HSE06 run on VWMoRu [F-43m], (110) surface, d_slab = 6.5 Å finished: work function Φ = 4.8 eV
r2SCAN run on Mg3Sc3Pd2Au [P-62m], (10-10) surface, d_slab = 6.2 Å finished: work function Φ = 3.4 eV
PBEsol run on Sr3PdSn3Bi2 [P-62m], (10-10) surface, 21.2 Å film finished: work function Φ = 2.9 eV
HSE06 run on Cu3BiS4 [Pmn21], (110) surface, d_slab = 9.9 Å finished: work function Φ = 5.4 eV
MS-B86bl run on CoCu4, (0001)-oriented film, approximately 10 Å thick, {111} in cubic notation, with iron replacing the outermost copper finished: work function Φ = 4.6 eV
PBEsol run on Au6CuIn2 [P42/mnm], (110) surface, 12.5 Å film finished: work function Φ = 4.8 eV
PBEsol run on PdAl4Si [I41/amd], (110) surface, 6.3 Å film finished: work function Φ = 4.5 eV
MVS run on SrMg2PtGa [I4mm], (100) surface, 6.6 Å film finished: work function Φ = 3.3 eV
r2SCAN+SOC run on MgHfSn2 [R-3m], (10-10) surface, d_slab = 8.6 Å finished: work function Φ = 3.8 eV
vdW-DF run on ordered Ba0.75Sr0.25 [C2/m], (100) surface, d_slab = 9.2 Å finished: work function Φ = 0.6 eV
rVV10 run on Pd5SnSe2 [I4/mmm], 2D sheet, 2 layers thick finished: work function Φ = 5.0 eV
HSE06 run on Pt2B [P63/mmc], (10-11) surface, d_slab = 9.8 Å finished: work function Φ = 5.1 eV